Simulation summary

Compound  Space group  Method  Shear modulus μ [GPa]  Young's modulus E [GPa]  measured
orthorhombic SrCo₅P₃  Cmcm  DFT (r2SCAN)  101  253  -
MnF2  Pbcn  r2SCAN+U  25  69  MnF2 (rutile, P42/mnm): shear modulus = 30.8 GPa (298 K, Hill average from single-crystal elastic constants, ultrasonic pulse)